Calculated properties

the gas-phase dissociative ionization e⁻ + Mo(PhEt) → Mo + PhEt⁺ + 2 e⁻ (PhEt: ethylbenzene) was studied in ωB97M-V//ωB97X-D3(BJ) (remark: not checked against measurements), where its 0 K thermochemical threshold energy equals 9.80 eV.
the reaction BN(C(CH3)(NCH(CH3)2))(CH(CH3)2)* → iPr-amd* + B* on Cu(111) (iPr-amd: N,N'-diisopropylacetamidinate) was studied in harmonic transition-state theory on r2SCAN+rVV10//rev-vdW-DF2 (remark: the same calculation in rev-vdW-DF2 missed its lab check on barriers), where its log10 of the rate constant of the forward reaction in s⁻¹ at 200 °C equals -8.6, its log10 of the rate constant of the forward reaction in s⁻¹ at 300 °C equals -5.0, its log10 of the rate constant of the forward reaction in s⁻¹ at 400 °C equals -2.4 and its log10 kb (s⁻¹ per site, unit coverages) at 300 °C equals 10.8.
Within DFT (PBEsol), the band of the scissor of NH2 bonded to Si (3 modes per cell) at the reacting site before the step N-H* + SiMe3(NMe2) → N-SiMe3* + HNMe2 on dimerized Si(100)-(2×1) slab with one Si–NH2 and one Si–H bond per dimer (all Si–NH2 on the same side of the row) (1.2 nm² per periodic cell) is found to have an intensity-weighted average harmonic wavenumber of 1501 cm^-1.
Al(C2H5)(EtCp) adsorbed on Al/Ni-terminated NiAl(110) was studied in rev-vdW-DF2, where its q_ads (Bader) equals 0.32 e, its adsorbate-induced work function change, one adsorbate per 1.64 nm² equals -0.45 eV and its wavenumber of the stiffest harmonic adsorbate mode equals 3119 cm^-1.
Within optB88-vdW//rev-vdW-DF2, the reaction CF2O* → CF2* + O* on W(110) (remark: not checked against measurements) is found to have an energy change of the surface reaction, each species adsorbed on its own of -1.18 eV.
Bis(ethylcyclopentadienyl)ruthenium adsorbed on a full inhibitor layer of acetylacetone (enol) (bound by Hacac → C5H7O2* + ½ H2; 2.7 per nm²) on bare Co(0001) surface (surface cell area 1.47 nm², p = 10 Pa) was studied in transition-state theory on optB88-vdW//r2SCAN+rVV10 (remark: not checked against measurements; with estimated vibrations), where its log10 θeq of the intact molecule at 250 °C, neglecting reactions equals -6.0.
Within r2SCAN+rVV10, Gd,Ti-codoped polar orthorhombic (Pca2_1) ZrO2 with Gd on 12.5% and Ti on 6.25% of the cation sites and compensating vacancies on 3.12% of the O sites (no applied stress, one quasirandom Zr26Gd4Ti2O62 supercell, single-domain homogeneous reversal, Pbcm-mediated, O crossing from one side of the cation planes to the other) (remark: this method missed its lab check; the polar phase is strongly distorted; real films switch at far lower fields) is found to have an intrinsic Ec from the steepest slope of the path (forward) of 15.0 MV/cm and a backward-switching intrinsic Ec, from the steepest gradient of the energy–polarization path of 21.2 MV/cm.
Within r2SCAN+rVV10//rev-vdW-DF2, *Al(N(CH3)2)3Br → *Al(N(CH3)2)2Br + *N(CH3)2 on Al3Sc(111) (Al/Sc termination) (remark: the same calculation in rev-vdW-DF2 missed its lab check) is found to have a forward barrier Ea,fwd, referenced to the adsorbed reactant of 0.62 eV.
CF3 adsorbed on bare Ge(100), with buckled dimers (p(2×2)) (coverage 0.78 per nm², intact) was studied in r2SCAN+rVV10, where its E_def,surf equals 0.60 eV, its adsorbate preparation energy equals 0.19 eV, its adsorbate-surface interaction energy E_int at the adsorbed geometry equals -3.14 eV, its adsorption energy contribution from nonlocal vdW correlation equals -0.16 eV, its zero-point energy change upon adsorption (ΔZPE) equals 0.03 eV and its maximum adsorbate vibrational wavenumber (harmonic approximation) equals 1115 cm^-1.
Within r2SCAN-D4//ωB97X-D3(BJ), the gas-phase dissociation Re(NMe2) → Re + NMe2 (remark: not checked against measurements) is found to have a bond cleavage energy at 0 K of 2.40 eV.
Within LDA + Kubo-Greenwood on PBEsol geometries, nitrogen atoms randomly occupying carbon lattice sites in cubic TiC (Fm-3m) (mean over directions with stationary atoms, defect-to-lattice-site ratio 12.0:100, or 24% of the carbon positions) (remark: not checked against measurements; the extrapolation to zero broadening is over 20% unsure; unreliable and perhaps mostly an artifact, as the method gives even the perfect crystal a sizable resistivity) is found to have an electrical resistivity in the T → 0 limit of 14.7 μΩ-cm and a concentration-normalised residual resistivity of the defects of 1.2 μΩ cm per % of sites.
Zn and Zr co-doped wurtzite AlN (16.7% and 16.7% of cation sites, respectively) ((0001) thin film under -1% biaxial strain, one quasirandom Al32Zn8Zr8N48 supercell) was studied in r2SCAN+rVV10, where its crystallographic density equals 4.292 g/cm^3, its effective polar phonon wavenumber perpendicular to c equals 590 cm^-1 and its effective polar phonon frequency parallel to c equals 481 cm^-1.
interstitial H near the interface of amorphous HfO2 on amorphous InGa3Zn2O8 (1.9 Å into the amorphous InGa3Zn2O8 from interface 2, bonded to 1 O at charge +1, bonded to 1 In at charge -1) was studied in HSE06 hybrid DFT (remark: one site in one model; one charge is only metastable; the glass itself may hold the carrier; includes a wider rearrangement of the stack; this method missed its lab check; includes rebonding), where its ΔQ between the relaxed geometries of charge states +1 and -1 equals 24.5 amu^½ Å.
Within PBEsol + Boltzmann transport, Cu-terminated C2/m CuAl(001) with a flat, clean surface (cut with its top layer 1.33 Å above the next (Al/Cu) layer, primitive surface cell, cell with β = 125°) (remark: the same calculation in r2SCAN missed its lab check on pure metals) is found to have a complement of the specularity parameter, 1 - p (0 for specular scattering) of 0.471, a direction-averaged (ρ − ρ_bulk)·d per surface of a thick film of 10.93 μΩ cm nm, a surface-scattering contribution to the resistivity–thickness product per surface, thick-film limit, current along [010] of 5.33 μΩ cm nm, a surface-scattering contribution to the resistivity–thickness product per surface, thick-film limit, current along [100] of 16.56 μΩ cm nm, a non-specularity 1 − p of electron scattering, unrelaxed geometry (0 if specular) of 0.464 and a dρ/d(1/t) per surface in the thick-film limit for specularity parameter p = 0 of 23.19 μΩ cm nm.
Within transition-state theory on ωB97M-V//r2SCAN+rVV10, the reaction O-H* + MoO2(acac)2 → O-MoO(OH)(acac)2* (MoO2(acac)2 = bis(acetylacetonato)dioxomolybdenum) on W native oxide, modeled as a-WO3 with 4.1 OH/nm² (surface cell area 1.46 nm², p = 10 Pa) (remark: r2SCAN+rVV10 missed its lab check on sticking probabilities; a lower path may exist; one patch of a glass that a learned potential made; the product can fall back, so it assumes a further step that takes 1 s; with estimated vibrations) is found to have a log10(net TOF / s⁻¹) at 150 °C, without competing reactions of -10.8, a log10(net TOF / s⁻¹) at 250 °C, without competing reactions of -11.8, a log10(net TOF / s⁻¹) at 350 °C, without competing reactions of -12.7 and a log10(net TOF / s⁻¹) at 450 °C, without competing reactions of -13.4.
gaseous AsF2Br (name: bromodifluoroarsine) was studied in r2SCAN-D4//ωB97X-D3(BJ) (remark: this method's mean absolute error is over its lab check's limit), where its VIE equals 11.01 eV.